With HSE06 hybrid DFT, we obtain for N on P's site next to O on P's site in zinc-blende InP (F-43m) (charge 0, spin 1/2, about Cs symmetry, nucleus: In with 4 P at 2.56 Å, 4.25 Å from the atom with the most spin, mean of 2 alike) an atomic spin population (Voronoi partitioning) of 0.015 electrons, a s-orbital spin population in the atom's PAW sphere of 0.004 electrons, an atomic p spin population ρp (PAW sphere) of 0.007 electrons and an atomic d spin population ρd (PAW sphere) of 0.003 electrons. Calculations on the (Nb_{Hf} + N_{O}) complex in monoclinic HfO2 (P2_1/c, monoclinic) (charge -1, spin 1/2, on the O site with 4 Hf at a mean 2.20 Å, about C1 symmetry, nucleus: Nb with 6 O at 2.05 to 2.26 Å and 1 N at 2.12 Å, part of the defect and with the most spin) with HSE06 hybrid DFT yield an atomic spin population (Voronoi partitioning) of 0.760 electrons, a s-orbital spin population in the atom's PAW sphere of 0.005 electrons, an atomic p spin population ρp (PAW sphere) of 0.007 electrons and an atomic d spin population ρd (PAW sphere) of 0.741 electrons. Calculations on the (Y_{Al} + C_{N}) complex in AlN (charge 0, spin 1/2, about C3v symmetry, nucleus: C with 3 Al at 1.94 Å and 1 Y at 2.22 Å, part of the defect and with the most spin) with r2SCAN on HSE06 geometries yield an atomic spin population (Voronoi partitioning) of 0.693 electrons. With HSE06 hybrid DFT, we obtain for Au_{Si} in beta-SiC (3C polytype, charge +2, spin 1/2, about C3v symmetry, nucleus: Si with 4 C at 1.87 to 1.88 Å, 1.88 Å from the atom with the most spin, mean of 3 alike) an atomic spin population (Voronoi partitioning) of 0.006 electrons, a s-orbital spin population in the atom's PAW sphere of -0.002 electrons, an atomic p spin population ρp (PAW sphere) of -0.005 electrons and an atomic d spin population ρd (PAW sphere) of 0.008 electrons. With DD-PBE0 on HSE06 geometries, we obtain for Ga_{P} in GaP (charge +1, spin 3/2, about Td symmetry, nucleus: P with 4 Ga at 2.35 to 2.36 Å, 7.72 Å from the atom with the most spin, mean of 12 alike) (remark: the ground state is unsure) an atomic spin population (Voronoi partitioning) of 0.017 electrons. Calculations on the (Nb_{Zr} + N_{O}) complex in monoclinic ZrO2 (P2_1/c, monoclinic) (charge -1, spin 1/2, on the O site with 4 Zr at a mean 2.21 Å, about C1 symmetry, nucleus: Zr with 6 O at 2.07 to 2.31 Å and 1 N at 2.19 Å, 3.34 Å from the atom with the most spin) with PBEsol on HSE06 geometries yield an atomic spin population (Voronoi partitioning) of 0.025 electrons. With r2SCAN on HSE06 geometries, we obtain for the (Zr_{Y} + F_{O}) complex in cubic Y2O3 (Ia-3, cubic) (charge -1, spin 1/2, on the Y site with 6 O at a mean 2.28 Å, about C1 symmetry, nucleus: Y with 5 O at 2.22 to 2.35 Å and 1 F at 2.31 Å, with the most spin) an atomic spin population (Voronoi partitioning) of 0.202 electrons. With HSE06 hybrid DFT, we obtain for the (F_{O} + F_{O}) complex in hexagonal GeO2 (charge +1, spin 1/2, about C1 symmetry, nucleus: Ge with 4 O at 1.73 to 1.74 Å, 3.39 Å from the atom with the most spin) (remark: this charge is never the stable one) an atomic spin population (Voronoi partitioning) of 0.017 electrons, a s-orbital spin population in the atom's PAW sphere of 0.009 electrons, an atomic p spin population ρp (PAW sphere) of 0.013 electrons and an atomic d spin population ρd (PAW sphere) of 0.002 electrons. Calculations on Mg on C's site next to interstitial H in C (Fd-3m) (charge 0, spin 1/2, about Cs symmetry, nucleus: Mg with 1 H at 1.56 Å and 10 C at 1.80 to 2.49 Å, part of the defect, 1.8 Å from the atom with the most spin) with PBEsol on HSE06 geometries yield an atomic spin population (Voronoi partitioning) of 0.054 electrons. With HSE06 hybrid DFT, we obtain for the (Se_{Si} + B_{Si}) complex in Si (charge 0, spin 1/2, about Cs symmetry, nucleus: Si with 3 Si at 2.34 to 2.35 Å and 1 Se at 2.53 Å, with the most spin, mean of 2 alike) (remark: probably depends on the cell's size) an atomic spin population (Voronoi partitioning) of 0.111 electrons, a s-orbital spin population in the atom's PAW sphere of 0.003 electrons, an atomic p spin population ρp (PAW sphere) of 0.036 electrons and an atomic d spin population ρd (PAW sphere) of 0.001 electrons. Calculations on Mg on Hf's site next to W on Hf's site in HfZrO4 (Pc) (polar orthorhombic phase, Hf and Zr in alternate (001) planes, charge -1, spin 1/2, about C1 symmetry, nucleus: Zr with 7 O at 2.02 to 2.26 Å, 3.44 Å from the atom with the most spin) with PBEsol on HSE06 geometries yield an atomic spin population (Voronoi partitioning) of 0.007 electrons. Calculations on Cr_{B} in BN (F-43m, cubic) (charge -2, spin 5/2, about Td symmetry, nucleus: Cr with 4 N at 1.88 Å, part of the defect and with the most spin) with HSE06 hybrid DFT yield an atomic spin population (Voronoi partitioning) of 3.673 electrons, a s-orbital spin population in the atom's PAW sphere of 0.030 electrons, an atomic p spin population ρp (PAW sphere) of 0.158 electrons and an atomic d spin population ρd (PAW sphere) of 3.483 electrons. Calculations on the (F_{i} + Cd_{Ga}) complex in GaN (charge -1, spin 1/2, about C1 symmetry, nucleus: Cd with 4 N at 2.15 to 2.52 Å and 1 F at 2.37 Å, part of the defect, 2.52 Å from the atom with the most spin) with DD-PBE0 on HSE06 geometries yield an atomic spin population (Voronoi partitioning) of 0.024 electrons. Calculations on Zn_{Sn} in rutile SnO2 (charge -1, spin 1/2, about Cs symmetry, nucleus: Sn with 6 O at 1.99 to 2.16 Å, 2.16 Å from the atom with the most spin) with PBEsol on HSE06 geometries yield an atomic spin population (Voronoi partitioning) of -0.006 electrons. With HSE06 hybrid DFT, we obtain for the (V_{O} + La_{Zr}) complex in zircon (ZrSiO4) (charge -2, spin 1/2, about Cs symmetry, nucleus: La with 7 O at 2.33 to 2.60 Å, part of the defect, 3.49 Å from the atom with the most spin) an atomic spin population (Voronoi partitioning) of 0.101 electrons, an atomic p spin population ρp (PAW sphere) of 0.002 electrons, an atomic d spin population ρd (PAW sphere) of 0.040 electrons and a f-projected spin magnetization within the atom's PAW sphere of 0.023 electrons. Calculations on the (V_{As} + Ga_{As}) complex in GaAs (charge +2, spin 1/2, about Cs symmetry, nucleus: As with 4 Ga at 2.43 to 2.46 Å, 4.02 Å from the atom with the most spin, mean of 2 alike) with HSE06 hybrid DFT (remark: probably depends on the cell's size) yield an atomic spin population (Voronoi partitioning) of 0.022 electrons, an atomic p spin population ρp (PAW sphere) of 0.012 electrons and an atomic d spin population ρd (PAW sphere) of 0.001 electrons.